Computed values

1. lone Ni adatom at a square-microfaceted A step on Ti(0001): transition-state theory on PBEsol (remark: the same calculation in r2SCAN+rVV10 missed its lab check on barriers) rate per path of hopping along the step's foot (25 °C) 1.6e+06 s⁻¹, rate per path of hopping along the step's foot (100 °C) 3.1e+07 s⁻¹, rate per path of hopping along the step's foot (250 °C) 8.8e+08 s⁻¹, rate per path of hopping along the step's foot (400 °C) 5.6e+09 s⁻¹
2. amorphous phase of In-Ga-Zn-O with 2:1:2 cation stoichiometry, H atom (of a hydroxyl; nearest O at 0.969 and 2.34 Å; its O has Zn at 1.99 Å (which has 4 O), Ga at 2.05 Å (6 O), Zn at 2.08 Å (5 O)) at interstitial H (charge +1; as a hydroxyl; nearest metals Zn at 2.3 Å, Ga at 2.5 Å, Zn at 2.5 Å, In at 2.7 Å and Ga at 2.9 Å): LAK on r2SCAN geometries (remark: such values missed their lab check, which had only other elements; a learned potential made the glass) quadrupole coupling C_Q of ²H 0.289 MHz, field-gradient asymmetry η 0.07
3. amorphous In-Ga-Zn oxide (In:Ga:Zn = 1:3:6), Zn atom (bonded to 4 O at 1.92 to 2.07 Å), defect-free, quenched sample 7: r2SCAN with semicore states (remark: such values missed their lab check; a learned potential made the glass) quadrupole coupling C_Q of ⁶⁷Zn 26.6 MHz
4. hydroxylated monoclinic ZrO2(-111), with 4.5 bridging OH per nm², reaction O-H* + TaCl5 → O-TaCl4* + HCl (first ligand exchange), 1.33 nm² cell: RPBE//r2SCAN+rVV10 (remark: r2SCAN+rVV10 missed its lab check on barriers; a more strongly bound state lies off this path; the saddle covers only part of the step) activation barrier (from the adsorbed state) 0.72 eV